Simulation summary

## F_O in amorphous Ga-Zn oxide (Ga:Zn = 2:1), O site, originally CN = 3 with r(O–Ga) = 1.81, 1.88 Å and r(O–Zn) = 1.99 Å, EC − EF = 0, w.r.t. ½F2 and ½O2
HSE06 (relaxed in HSE06) results
remark: a learned potential made the glass; not checked against measurements; one site in one model; includes a lasting rearrangement of the glass
defect formation energy E^f[X^q] for q = +1: 0.02 eV

## Si–Si bond oxidation by H2O2 in the presence of HCl in water (SiH(OH)2-SiH3 cluster model of Si), 3 additional explicit water molecules, 1 M preassociated etchant, stepwise oxidation
PBE0-D3(BJ)/SMD//B3LYP-D4 results
remark: this method missed its lab check
free energy of the pre-reaction complex with respect to the isolated reactants at 25 °C: 2.6 kJ mol⁻¹
relative Gibbs free energy of TS1 (Si-O bond forming and 2 H transfers, 25 °C, separated reactants set to zero): 52.7 kJ mol⁻¹
Gibbs free energy of the intermediate (adduct) relative to the separated reactants at 25 °C: 39.3 kJ mol⁻¹
ΔG‡ of TS2 for Si–O formation with Si–Si cleavage, O–O cleavage and H transfer at 25 °C, measured from the separated reactants: 75.2 kJ mol⁻¹
ΔG of the product complex vs. separated reactants (25 °C): -527.3 kJ mol⁻¹

## the reaction AlH(CH3)2Cl* + Cu* → Al(CH3)2Cl* + CuH* on Al/Cu-terminated θ-CuAl2(101)
optB88-vdW//rev-vdW-DF2 results
remark: this method puts whole depositions too far uphill; a bond is so stretched that an adsorbate may be little more than its pieces
reaction energy with each species adsorbed separately: -0.05 eV

## gas-phase addition Mo((CH3)3CN)2Cl2 + SiH4 → MoH(SiH3NC(CH3)3)((CH3)3CN)Cl2
ωB97M-V//ωB97X-D3(BJ) results
transmission coefficient κ (Eckart tunneling, highest TS, 100 °C): 1
transmission coefficient κ (Eckart tunneling, highest TS, 200 °C): 1
transmission coefficient κ (Eckart tunneling, highest TS, 300 °C): 1
transmission coefficient κ (Eckart tunneling, highest TS, 400 °C): 1

## (2×2) reconstruction of clean InP(111)A, neutral Al atom on In's site, A = 1.80 nm² per surface cell
rev-vdW-DF2//r²SCAN+rVV10 results
remark: r2SCAN+rVV10 missed its lab check
segregation energy to the first atomic layer from the fifth (negative values favor segregation): 0.39 eV
energy change on moving the solute from the fifth to the third atomic layer (negative if favourable): -0.01 eV

## wet-etch step in which aqueous OH⁻ breaks the In-As bond of the InAs cluster model In(OH)2(H2O)-AsH2, hydrolysis in 1 M etchant with 2 extra explicit solvent waters
ωB97M-V/C-PCM//B3LYP-D4 results
remark: this method missed its lab check; the metal has fewer neighbors than in many solids, so may react far more easily than its film; the metal may hold too few waters; ωB97M-V's barriers on metals are below measured ones
maximum Gibbs energy rise from the reactants or any minimum to a later transition state at 25 °C: 110.0 kJ mol⁻¹
common logarithm of the transition-state theory (TST) rate per bond per second in 1 molar etchant at 25 °C: -6.5

## Mo in Im-3m, #229, ordered Bi-for-Mo substitution (1 per 16 Mo sites), neutral Mo15Bi supercell, space group Pm-3m, uniaxial tension along [100], transverse stresses relaxed
DFT (r2SCAN) results
transverse strain ε_[010] under an applied tensile strain of 13.5%: -4.1 %
transverse strain ε_[010] under an applied tensile strain of 15%: -4.7 %
transverse strain ε_[010] under an applied tensile strain of 17.5%: -5.6 %

## Co(cyclo[C(CHCH3)CHCHCHCH])(EtCp) adsorbed on Co/Si-terminated CoSi2(110)
r²SCAN+rVV10//rev-vdW-DF2 results
remark: the same calculation in rev-vdW-DF2 missed its lab check
formation energy relative to Co(s), CH4(g) and H2(g): 14.82 eV